At the vdW-DF3-opt2 level, the indium hafnium antimonide InHfSb (space group #129) shows a density of states within about 0.2 eV of the Fermi energy of 0.350 states/eV per atom.
At the LDA (VWN) level, the iron aluminum germanide Fe3Al2Ge (space group #164) (constrained to the Fe3Al2Si lattice) shows a density of states within about 0.2 eV of the Fermi energy of 0.959 states/eV per atom, a spin polarisation near the Fermi level of -21.72 % and a largest on-site spin moment of 0.244 Bohr magnetons.
At the r²SCAN+rVV10 level, RhNi3 (space group I4/mmm) shows a density of states within about 0.2 eV of the Fermi energy of 1.035 states/eV per atom, an average Fermi velocity of 3.054 10⁵ m/s, a spin polarisation near the Fermi level of -65.40 % and a largest on-site spin moment of 0.873 Bohr magnetons.
According to DFT (PBEsol), the cesium mercury antimonide CsHgSb (space group #160) has a density of states within about 0.2 eV of the Fermi energy of 0.065 states/eV per atom, an isotropic shear modulus μ (Hill approximation) of 5.64 GPa, a Young's modulus E in the Hill approximation of 15.51 GPa, an elastic constant C11 of 52.08 GPa, an elastic constant C12 of 23.73 GPa and an elastic constant C13 of 3.71 GPa.
At the hybrid DFT (HSE06) level, Ba2NiZn intermetallic (space group #160) shows a density of states within about 0.2 eV of the Fermi energy of 0.632 states/eV per atom and an average Fermi velocity of 3.615 10⁵ m/s.
In the lab, unstrained MnPt3 (Pm-3m) shows an ordered moment of 3.72 μB (for Mn, Mn site, incompletely ordered alloy, polarized neutron diffraction). At the DFT (PBEsol) level, L12 MnPt3 (+2% equibiaxial strain in (111)) shows a density of states within about 0.2 eV of the Fermi energy of 0.828 states/eV per atom, an average Fermi velocity of 3.959 10⁵ m/s, a spin polarisation near the Fermi level of 27.38 %, a largest on-site spin moment of 3.812 Bohr magnetons, a strain energy per atom of 14.94 meV/atom and an avg. in-plane stress (+ = tension) of 7.832 GPa.
At the DFT (LDA) level, BaSrCu2As2 (space group P-3m1) shows a density of states within about 0.2 eV of the Fermi energy of 0.151 states/eV per atom.
At the MVS level, TaN2F4 (space group #2) (ε_[001] = -3%, uniaxial) shows a density of states within about 0.2 eV of the Fermi energy of 0.694 states/eV per atom.
According to DFT (r2SCAN), Cu3Ni intermetallic (space group #25) has a density of states within about 0.2 eV of the Fermi energy of 0.510 states/eV per atom, an average Fermi velocity of 4.708 10⁵ m/s, a Drude plasma energy ħω_p averaged over directions of 5.848 eV and a product of resistivity and electron mean free path, averaged over directions of 8.184 10⁻¹⁶ Ω m².
According to rev-vdW-DF2, the iron vanadium sulfide FeV2S6 (space group #12) has a density of states within about 0.2 eV of the Fermi energy of 0.442 states/eV per atom.
At the LAK level, Pd2Mg3 intermetallic (space group #164) shows a density of states within about 0.2 eV of the Fermi energy of 0.370 states/eV per atom.
At the rSCAN level, L12 PtNi3 (space group Pm-3m) shows a density of states within about 0.2 eV of the Fermi energy of 1.266 states/eV per atom, an average Fermi velocity of 2.917 10⁵ m/s, a spin polarisation near the Fermi level of -75.34 % and a largest on-site spin moment of 0.838 Bohr magnetons.
At the LAK level, the barium iron carbide BaFe2C2 (space group #139) shows a density of states within about 0.2 eV of the Fermi energy of 0.625 states/eV per atom.
At the DFT (LDA) level, Ga2AlPSb2 (space group #156) (ε_[1-100] = -1.5%, uniaxial) shows a density of states within about 0.2 eV of the Fermi energy of 0.046 states/eV per atom.
At the DFT (LDA) level, the iron arsenide Fe3As2 (space group #164) shows a density of states within about 0.2 eV of the Fermi energy of 1.178 states/eV per atom, a spin polarisation near the Fermi level of -31.15 % and a largest on-site spin moment of 0.488 Bohr magnetons.
According to DFT (LDA), Mg2Pd2Ga (space group Immm) has a density of states within about 0.2 eV of the Fermi energy of 0.355 states/eV per atom.
At the DFT (r2SCAN) level, alpha-ThSi2-type LaGe2 shows a density of states within about 0.2 eV of the Fermi energy of 0.371 states/eV per atom.
At the DFT (PBEsol) level, PtPdCu2 intermetallic (space group #225) shows a density of states within about 0.2 eV of the Fermi energy of 1.250 states/eV per atom, an average Fermi velocity of 2.323 10⁵ m/s, an isotropic shear modulus μ (Hill approximation) of 40.07 GPa, a Young's modulus E in the Hill approximation of 112.9 GPa, an elastic constant C11 of 213.1 GPa and an elastic constant C12 of 202.4 GPa.
At the hybrid DFT (HSE06) level, Al2At3 (space group #141) (constrained to the Tl2At3 lattice) (remark: doubtful: the k-mesh, or the interpolation on it, may be too coarse) shows a density of states within about 0.2 eV of the Fermi energy of 0.192 states/eV per atom.
At the optB88-vdW level, cubic TiAl3 shows a density of states within about 0.2 eV of the Fermi energy of 0.597 states/eV per atom and an average Fermi velocity of 5.064 10⁵ m/s.
According to r²SCAN+SOC, RuPtAgAl3 intermetallic (space group #38) has a density of states within about 0.2 eV of the Fermi energy of 0.461 states/eV per atom.
According to hybrid DFT (HSE06), the calcium germanide CaGe (space group #63) (+3% equibiaxial strain in (001)) has a density of states within about 0.2 eV of the Fermi energy of 0.329 states/eV per atom, a strain energy per atom of 13.88 meV/atom and an avg. in-plane stress (+ = tension) of 2.773 GPa.
According to HSEsol, the magnesium hafnium carbide MgHf2C (space group #160) has a density of states within about 0.2 eV of the Fermi energy of 0.458 states/eV per atom and an average Fermi velocity of 4.484 10⁵ m/s.
According to rev-vdW-DF2, Hf2MoPd (space group P4/mmm) has a density of states within about 0.2 eV of the Fermi energy of 0.667 states/eV per atom and an average Fermi velocity of 4.092 10⁵ m/s.
At the DFT (LDA) level, HfNi2Ga intermetallic (space group #225) (constrained to the TiNi2Ga lattice) shows a density of states within about 0.2 eV of the Fermi energy of 0.651 states/eV per atom, an average Fermi velocity of 3.583 10⁵ m/s and a largest on-site spin moment of 0.000 Bohr magnetons.
According to DFT (PBEsol), the molybdenum nickel silicide MoNiSi (space group #74) has a density of states within about 0.2 eV of the Fermi energy of 0.647 states/eV per atom, a Drude plasma energy ħω_p averaged over directions of 3.324 eV and a product of resistivity and electron mean free path, averaged over directions of 13.89 10⁻¹⁶ Ω m².
At the hybrid DFT (HSE06) level, YScIn6 (space group P4/mmm) shows a density of states within about 0.2 eV of the Fermi energy of 0.429 states/eV per atom.
According to DFT (PBEsol), ordered TlAuSe1.5S0.5 (space group #38) has a density of states within about 0.2 eV of the Fermi energy of 0.116 states/eV per atom.
At the WC level, the titanium nitride TiN (space group #189) shows a density of states within about 0.2 eV of the Fermi energy of 0.869 states/eV per atom.
According to DFT (LDA), ordered Hf0.5Zr0.5RuSb (space group #115) has a density of states within about 0.2 eV of the Fermi energy of 1.340 states/eV per atom.
According to SCAN+rVV10, CSi3 (space group #187) has a density of states within about 0.2 eV of the Fermi energy of 0.132 states/eV per atom.
According to DFT (LDA), the scandium nickel arsenide Sc2NiAs (space group #38) (ε_biax = -3% in the (001) plane, all other strains zero) has a density of states within about 0.2 eV of the Fermi energy of 0.672 states/eV per atom and an average Fermi velocity of 2.617 10⁵ m/s.